formula & system & method & remark & nuclear quadrupole coupling constant C_Q of ⁷¹Ga [MHz] & asymmetry parameter of the nuclear quadrupole interaction \\
\hline
InGaZnO₄ with an amorphous structure & Ga atom (bonded to 4 O; to 5 O without the defect; 2.11 Å from the defect) at an O vacancy holding one H (charge +1; as H on metal; the missing O was bonded to 1 In and 2 Ga; nearest metals Ga at 1.9 Å, Ga at 2.1 Å, In at 2.3 Å, Zn at 2.8 Å and Zn at 3.1 Å) & r²SCAN & such values missed their lab check; a learned potential made the glass; includes a lasting rearrangement of the glass & 20.1 & 0.60 \\